compound & space group & functional & ε″ (interband, 3 eV) & ε″ (interband, 5 eV) \\
\hline
HfPt2Zn & I4/mmm & r²SCAN & 17 & 11 \\
Au4Bi2GaSb & P2/m & r²SCAN & 7.2 & 3.4 \\